First-principles data

crystal	symmetry	method	result
Sr3Y(BO3)3	R-3	DFT (r2SCAN)	electrons per atom (filled shells, Y 4d) 1.2; band centre from the valence band top (filled shells, Y 4d) -3.14 eV; electrons per atom (filled shells, B 2p) 1.0; band centre from the valence band top (filled shells, B 2p) -4.01 eV; electrons per atom (filled shells, O 2p) 5.0; band centre from the valence band top (filled shells, O 2p) -2.32 eV
VOF$_2$ (vanadyl difluoride)	No. 1	r2SCAN+U	electrons per atom (filled shells, V 3d) 2.9; band centre from the valence band top (filled shells, V 3d) -3.57 eV; electrons per atom (filled shells, O 2p) 4.6; band centre from the valence band top (filled shells, O 2p) -3.56 eV; electrons per atom (filled shells, F 2p) 5.6; band centre from the valence band top (filled shells, F 2p) -4.78 eV
CuNi$_2$Cr	No. 123	DFT (r2SCAN)	permittivity at 633 nm (ε1) -13; permittivity at 633 nm (ε2) 30
VCaNaO$_4$	No. 63	r2SCAN shifted to the HSE06 gap	onset of direct absorption at 1 per μm 5.38 eV; theoretical onset above band gap 0.01 eV; onset of direct absorption at 10 per μm 5.57 eV; direct absorption at 589 nm 0.00 per μm; efficiency of an ideal solar cell 0.5 μm thick by direct absorption 0.0 %
K4SnSiSe6	P1	r2SCAN+rVV10	electrons per atom (filled shells, Se 4p) 4.8; band centre from the valence band top (filled shells, Se 4p) -1.40 eV
ZnAg$_5$	No. 189	DFT (r2SCAN)	bulk modulus 104 GPa
Sc$_3$Te$_2$S$_2$	No. 12	DFT (r2SCAN)	colour CIELAB (L*) 62; colour CIELAB (a*) -1; colour CIELAB (b*) -1; colour CIELAB (C*) 1
LaSrLiF$_6$	No. 143	DFT (r2SCAN)	theoretical band gap 7.29 eV
ReCs$_2$H$_9$	No. 189	r2SCAN shifted to the HSE06 gap	onset of direct absorption at 1 per μm 6.09 eV; theoretical onset above band gap 0.18 eV; onset of direct absorption at 10 per μm 6.29 eV; direct absorption at 589 nm 0.00 per μm; efficiency of an ideal solar cell 0.5 μm thick by direct absorption 0.0 %
LaZn2Al2	I4/mmm	DFT (r2SCAN)	formation energy -0.45 eV per atom
MgGa2TeS6	C2/c	DFT (r2SCAN)	bulk modulus 51 GPa
C13H11N3O2	P-1	r2SCAN + spin-orbit coupling	valence spin splitting 0.00 meV; valence spin splitting coefficient α 0.00 eV Å; conduction spin splitting 0.00 meV; conduction spin splitting coefficient α 0.00 eV Å